DFT results

At the r2SCAN+rVV10 with HSE06 band edges level, 1L-MoSSe (S side down) supported on PdBi2 (remark: this method failed a lab check: a barrier's change between two contacts, against spectra) shows an n-type Schottky barrier of 0.187 eV and a p-type Schottky barrier of 1.761 eV.
At the r2SCAN with HSE06 band edges level, a WSi2/H-terminated diamond(111) Schottky contact (remark: this method failed its lab check) shows an n-type Schottky barrier of 4.80 eV and a p-type Schottky barrier of 0.50 eV.
At the r2SCAN+rVV10 level, a trigonal La2O3(01-11)/Cu2ZnGeS4(001) junction shows a work of separation (WoS) of 0.78 J/m^2, a shortest distance across the interface of 1.93 angstrom and an interface dipole Δ of -1.40 eV.
At the r2SCAN+rVV10 level, an Y2BiO2(101)/Ta2O5(100) junction (remark: this method failed a lab check: work of separation) shows a work of separation (WoS) of 1.66 J/m^2.
According to r2SCAN with HSE06 band edges, LuW on amorphous Al2O3 (remark: a learned potential made the glass; doubtful) has a p-type Schottky barrier of 4.936 eV.
At the r2SCAN+rVV10 level, a ThRh3(100)/Ca4Sb2O(001) junction (remark: this method failed a lab check: work of separation) shows a work of separation (WoS) of 2.21 J/m^2.
At the r2SCAN+rVV10 with dielectric-dependent hybrid r2SCAN band edges level, the Si3Ge(112) [diamond structure (110)]/Ge(110) interface (remark: not checked against measurements) shows a valence band offset ΔEv (positive if lower in the substrate) of -0.61 eV and a conduction band offset ΔEc (positive if lower in the substrate) of -0.42 eV.
According to r²SCAN, Ba3In on amorphous HfO2 (remark: a learned potential made the glass) has a Φm,vac (separated metal slab) of 2.300 eV.
According to r²SCAN, amorphous In0.5Mg0.5O0.76N0.33 deposited on GaN (remark: a learned potential made the glass) has a gate dielectric density of 5.070 g/cm³ and an insulator ε∞ of 5.028.
According to r2SCAN with HSE06 band edges, a Fe/α-Ga2O3(0001) Schottky contact (remark: this method failed its lab check) has an n-type Schottky barrier of 1.05 eV and a p-type Schottky barrier of 3.57 eV.
According to r2SCAN+rVV10 with HSE06 band edges, the CuSbS2(001)/SiS2(010) interface has a valence band offset ΔEv (positive if lower in the substrate) of 1.35 eV and a conduction band offset ΔEc (positive if lower in the substrate) of -0.89 eV.
At the r2SCAN+rVV10 level, a Co2MnGe(110)/InGaAs2(100) [zincblende (110)] junction (remark: this method failed a lab check: work of separation) shows a work of separation (WoS) of 2.09 J/m^2.
At the r2SCAN with HSE06 band edges level, crystalline Cu3Ni on amorphous Al2O3, with 7 interfacial O atoms per nm² (remark: a learned potential made the glass; doubtful) shows a p-type Schottky barrier of 1.909 eV.
According to r2SCAN+rVV10 with HSE06 band edges, Pm-3m RuAl(110) on P3221 SiO2(01-11) (remark: this method failed a lab check: a barrier's change between two metals on one substrate) has an n-type Schottky barrier of 3.44 eV and a p-type Schottky barrier of 4.42 eV.
According to r2SCAN+rVV10, W(110) bonded to HfO2(101) (tetragonal zirconia structure) has an equilibrium interfacial distance d0 of 1.63 angstrom.
According to r2SCAN with HSE06 band edges, a Hf5Ge3/6H-SiC(000-1) Schottky contact (remark: this method failed its lab check) has an n-type Schottky barrier of 0.93 eV and a p-type Schottky barrier of 1.98 eV.
According to r2SCAN+rVV10, a ScAl3(111)/GeSe(100) junction has a shortest distance across the interface of 2.58 angstrom and an interface dipole Δ of 0.13 eV.
At the r2SCAN+rVV10 level, a TiAlN2(110) [rock salt (100)]/KDyS2(10-14) junction shows a shortest distance across the interface of 2.39 angstrom and an interface dipole Δ of 0.09 eV.
According to r2SCAN+rVV10 with HSE06 band edges, Pnma GdGaO3(100) on Pnma YScO3(100) (remark: 4f levels left out) has a valence band offset ΔEv (positive if lower in the substrate) of -0.27 eV and a conduction band offset ΔEc (positive if lower in the substrate) of -0.75 eV.
According to dielectric-dependent PBE0, amorphous Sc0.6Ca0.4O1.3 deposited on GaN (remark: a learned potential made the glass) has a theoretical insulator bandgap Eg of 5.654 eV.
According to r2SCAN+rVV10, a Ni3Se2(10-11)/LaSe(100) junction has a work of separation (WoS) of 1.65 J/m^2, a shortest distance across the interface of 2.56 angstrom and a Φ(film) − Φ(substrate) of 2.29 eV.
At the r2SCAN+rVV10 level, a Cr3C(010)/trigonal La2O3(0001) junction shows a shortest distance across the interface of 1.87 angstrom and an interface dipole Δ of 1.85 eV.
According to r2SCAN+rVV10 with HSE06 band edges, the MgS(100)/BiInO3(110) interface has a valence band offset ΔEv (positive if lower in the substrate) of 0.64 eV.
At the r²SCAN level, Ga in place of Ge or Si at the interface of Ge on Si(110) (1.59×10¹⁴ per cm²) shows an energy on the substitutional site in the interior of Si relative to the main interface site of 0.47 eV, a relative energy when substituting for Si in the 5th Si atomic layer (main interface site = 0) of 0.45 eV, an E_rel (substitutional, Si atomic layer 3, main interface site = 0) of 0.39 eV, an energy difference ΔE (substitutional site in the 2nd Si atomic plane minus main interfacial site) of 0.34 eV, an energy of the substitutional solute in the first atomic layer on the Si side, relative to the primary interface site of 0.23 eV and an energy of the substitutional solute in the first atomic layer on the Ge side, relative to the primary interface site of 0.09 eV.